First-principles data

compound  symmetry  case  theory  result
4H-SiC  -  N–Mg defect pair (N_C–Mg_Si)  r²SCAN  E_rel (lowest found at r = 3.61 Å, q = -1, zero at the nearest pair) 1.24 eV
gamma-Si₃N₄ (1 1 1) surface  -  terminated by a half layer of Si, with Si and 4 N beneath, from the bulk band edges  r²SCAN  E_vac − E_VBM 6.08 eV
NbZnAl (0 1 1) surface  Imma, No. 74  Zn₂Al-terminated, with Nb beneath  r²SCAN  work function Φ 4.63 eV
Mg₃As₂  Ia3̄, No. 206  H interstitial, growth conditions giving the lowest defect formation energy  r²SCAN with HSE06 band edges  E_f(q = +1, EF = E_VBM) 0.48 eV; E_f(q = -1, EF = E_VBM) 2.69 eV